Computed values

* SnS-structured monolayer SiSe, in a form with the polar displacement along the diagonal, on its own relaxed lattice: r²SCAN (remark: not checked against measurements; the gap closes away from the polar form, so it's sensitive to the k-mesh; the gap closes, so it's sensitive to the k-mesh) total energy minus that of the polar form 220.55 meV per 4-atom cell
* bare Ru(0001), band of the symmetric Ru-C stretch of CH2 bonded to C and three Ru (mixed with the skeletal bend at Ru bonded to C and 9 Ru; one mode per cell) at the reacting site before the step Et* → CH2=CH2* + H* (earlier: Et is adsorbed alone), 1.0 nm² cell: rev-vdW-DF2 (remark: such values missed their lab check in r2SCAN+rVV10) harmonic vibrational frequency 357 1/cm
* a-SiO2 surface at a coverage of 4.1 OH/nm², band of the bend of OH bonded to Si (the lower in wavenumber of 2 such; 3 modes per cell) at the reacting site before the step O-H* + O-Ru(C5H5)* → (O)2Ru* + CpH (earlier: RuCp2 binds at O-H and loses Cp as CpH), 1.5 nm² cell: r2SCAN+rVV10 (remark: such values missed their lab check in r2SCAN+rVV10; one small patch, and a learned potential made the glass) position of the band's lowest-lying mode in the harmonic approximation 852 1/cm, highest harmonic normal-mode frequency within the band 889 1/cm, ω_harm for an E-field along the surface normal 863 1/cm, harmonic wavenumber for an electric field parallel to the surface 857 1/cm
* Si dangling-bond trap with three C back-bonds near the nitridated SiO2/4H-SiC interface on the polar faces, 0.7 Å into the 4H-SiC from interface 1, the Si face, (0001), of 4H-SiC against nitrided SiO2, total charge -1, reaction: Si-H + H in a bond of the channel → bare Si + H2: HSE06 (remark: one path at one site in one model; the bonds that change differ from those named; only one step of a longer route, starting from an intermediate; this method missed its lab check) energy of the initial state relative to the neutral dangling bond alone, H2 in the gas and an electron at the conduction edge of 4H-SiC -0.74 eV, energy of the transition state relative to the neutral dangling bond alone, H2 in the gas and an electron at the conduction edge of 4H-SiC 0.76 eV, energy of the final state relative to the neutral dangling bond alone, H2 in the gas and an electron at the conduction edge of 4H-SiC 0.02 eV
* zero-bias junction of FE Hf0.5Zr0.5O2(001) (Pca2_1) with Ta-terminated TaN(111) on both sides, 8 cation planes thick, ordered alloy, rock-salt TaN strained to fit the film, abrupt single-domain model, polarization counted from cubic fluorite, with 1 O removed for each outermost cation at its top interface, polarized away from the top interface: PBEsol on r2SCAN+rVV10 geometries (remark: not checked against measurements; an electrode reconstructed in the reference capacitor; includes any change in the interface's reconstruction) energy of the oxygen-poor interface relative to the stoichiometric one (uncorrected, chemical potential set by O2 at 0 K) 4.74 eV per O removed
* reaction Si2H6* → 2 SiH3* on Si-terminated tetragonal MoSi2(112) precovered with 19.4 Mo per nm², 1.24 nm² cell: rev-vdW-DF2 (remark: this method missed its lab check on clean surfaces' barriers; the surface itself rearranges; an adsorbed state may be short-lived; the layer rearranges into a lower form than its reference; the path may rise further; only an estimate, as no saddle converged; further bonds break past the saddle) ETS − E(separately adsorbed products) 2.13 eV
* amorphous Ga-Zn oxide (Ga:Zn = 5:1), O atom (bonded to 3 Ga; 3.18 Å from the defect) at interstitial H (charge +1; as a hydroxyl; nearest metals Ga at 2.4 Å, Zn at 2.5 Å, Ga at 3.0 Å, Ga at 3.1 Å and Ga at 3.2 Å): LAK on r2SCAN geometries (remark: such values missed their lab check; a learned potential made the glass) oxygen-17 quadrupolar coupling C_Q 5.22 MHz
* a-SiO_x with x = 1.75 (simulation cell: Si40O70), one He atom, at one cell's lowest site, centred 3.12 Å from the nearest atom of the undisturbed glass, closest contact He to O 3.12 Å: r2SCAN+rVV10 (remark: not checked against measurements; the glass is a bond-switching model; a structure isn't fully relaxed) incorporation energy relative to the isolated gas species (negative if bound) -0.04 eV, zero-point correction to the dissolution energy 0.01 eV